Calculated properties

r2SCAN+rVV10//rev-vdW-DF2 gives the reaction SiH3Cl* → SiH3* + Cl* on Si-terminated Mo3Si(110) precovered with 8.9 Si per nm² (1.35 nm² cell) (remark: not checked against measurements) a reaction energy at infinite separation of the adsorbed species of -1.09 eV.
PBEsol + non-self-consistent spin-orbit coupling on rescaled r2SCAN geometries gives a freestanding [0001]-oriented nanowire, 0.44 nm in diameter, of Al3Pt2 [P-3m1, #164] (5 atoms/cell, cell formula Al3Pt2, 300 K, I ∥ wire axis) (remark: not checked against measurements) a G_ball of 1.00 G₀, a ballistic conductance per unit area of 0.507 ×10¹⁵ S/m², a (G_bal/A)/(G_bal/A)_bulk of 1.66 and a (σ/τ)/(σ/τ)_bulk at equal constant τ of 1.96.
HSE06 hybrid DFT gives a Ga vacancy defect next to Sc incorporated on the Ga sublattice in GaN (gallium(III) nitride) (most stable geometry for each charge state) (remark: the spin is unsure; not checked against measurements) a lowest eigenvalue of the elastic dipole tensor in charge state 0 (positive for lattice expansion) of 7.5 eV, a P2 (q = 0), elastic dipole tensor eigenvalue with P1 ≤ P2 ≤ P3 (positive for expansion) of 13.1 eV and a largest principal value of the elastic dipole tensor in charge state 0 (positive for lattice expansion) of 13.1 eV.
r2SCAN-D4//ωB97X-D3(BJ) predicts that the reactant complex of the gas-phase ligand exchange SiH2(CH3)(N(CH3)2) + AlH3 → SiH3N(CH3)2 + AlH2(CH3) (singlet) (remark: not checked against measurements) has a H − H(separated reactants) at 298 K of -123.1 kJ mol⁻¹.
r2SCAN molecular dynamics gives one impact of a neutral 25 eV He atom on uncovered W(100) substrate (incidence ⊥ surface, two top-layer W atoms 1.18 and 1.79 Å off the incident axis, slab T = 0 K, depth from the top host atom (+ below, − above)) (remark: one trajectory, not a mean) a projectile depth position (t = 212.7 fs) of -2.90 angstrom.
r2SCAN ΔSCF on r2SCAN+rVV10 geometries gives an O atom (in C6H15O3Si; bonded to C and Si, and to Hf of the surface; O-C 1.49 Å, O-Si 1.70 Å, O-surface Hf 2.26 Å) of reacted Si(OEt)4 (split into C6H15O3Si (on Hf and O) and C2H5O (on Hf)) on pristine (001) facet of m-HfO2 (θ = 0.95 nm⁻²) (remark: not checked against measurements; the surface is metastable, as it has a lower form; other products may be lower) a ΔBE(O 1s) vs. O bonded to C and Si in TEOS(g) of 1.89 eV, an initial-state part of the O 1s shift (relative to O bonded to C and Si in gaseous Si(OEt)4) of 3.39 eV and a final-state (screening) part of the O 1s shift (relative to O bonded to C and Si in gaseous Si(OEt)4) of -1.50 eV.
r2SCAN meta-GGA gives Pd (palladium) [Fm-3m, #225] (under uniaxial tension along [111], all other stress components relaxed) (remark: a lower, probably false magnetic state was set aside) a dilatation at 1% applied strain in tension of 0.3 %, a dilatation at 2.5% applied strain in tension of 0.8 %, a dilatation at 5% applied strain in tension of 1.9 % and a dilatation at 7.5% applied strain in tension of 3.2 %.
r2SCAN meta-GGA predicts that Sb on N's site in WN [Pm-3m] has a QTAIM atomic charge q(Sb) of 1.35 e, a local magnetic moment on Sb of 0 μ_B, a defect relaxation volume of 15.2 Å³, a closest Sb-N contact of 2.11 angstrom and a closest Sb-W contact of 2.74 angstrom.
G0W0@ωB97X-D3(BJ)//ωB97X-D3(BJ) gives gaseous GeHF2Cl (name: chlorodifluorogermane) an electron binding energy of occupied level 7, numbered downward from the highest with degenerate levels taken together of 16.4 eV, an electron binding energy of occupied level 8, numbered downward from the highest with degenerate levels taken together of 16.8 eV and an electron binding energy of occupied level 9, numbered downward from the highest with degenerate levels taken together of 17.0 eV.
HSE06 on r2SCAN geometries predicts that an O atom (bonded to 1 Ga and 2 Zn; 3.95 Å from the defect) at an O vacancy holding two H (charge 0; as two H on metals; the missing O was bonded to 3 Ga; nearest metals Ga at 1.7 Å, Ga at 1.9 Å, Ga at 2.3 Å, Ga at 3.3 Å and Ga at 3.4 Å) in amorphous Ga-Zn oxide (Ga:Zn = 5:1) (remark: such values missed their lab check; a learned potential made the glass) has a ¹⁷O quadrupolar coupling constant C_Q of 5.63 MHz.
PBEsol ΔSCF on r2SCAN+rVV10 geometries gives a Cl atom (in Cl2Ti; bonded to Ti, and to Co of the surface; one of 2 alike) of the adsorbed product of the step TiCl3* → TiCl2* + Cl* (earlier: TiCl4 dissociates at its bond to Cl) on adsorbate-free Co (0001) facet (θ = 1.19 nm⁻²) (remark: its lab check passed, but had no case like this; the product may have lower forms) a Cl 2p3/2 core-level binding energy relative to EF (calibrated against one experimental peak) of 198.54 eV.
LAK ΔSCF on r2SCAN geometries gives an O atom (neighbours Ga at 1.82 Å (which has 4 O), Zn at 1.95 Å (3 O), Ga at 2.07 Å (6 O); 2.59 Å from the defect) at interstitial H (charge -1; as H on metal; nearest metals Ga at 1.6 Å, Zn at 2.2 Å, Zn at 2.6 Å, Ga at 3.1 Å and Ga at 3.2 Å) in amorphous multicomponent oxide with In, Ga and Zn cations in a mole ratio of 1:2:1 (remark: not checked against measurements; a learned potential made the glass; usually not the lowest form at this charge; includes a lasting rearrangement of the glass; without the cell's charged background, about 0.2 eV higher per unit of positive charge) a XPS chemical shift ΔEb of the O 1s level relative to its mean in the defect-free film of -0.49 eV.